First-principles data

We ran DFT (r2SCAN) on CuAu-I ordered InGaAs2 in P-4m2 (+3% uniaxial strain along [001]) and found that its cell parameter a is 4.115 Å, its unit-cell edge length c is 6.096 Å, its crystallographic density Dx is 5.379 g/cm3, its average nearest-neighbor distance is 2.527 Å, its shortest In nearest-neighbour distance is 2.633 Å and its longest In–X distance (X = first-shell neighbor) is 2.633 Å.
When L21 MgNi2Sb is calculated with TM, the density of states N(E) averaged over approximately EF ± 0.2 eV is 0.399 states/eV per atom and the mean Fermi velocity ⟨vF⟩ is 6.496 10⁵ m/s.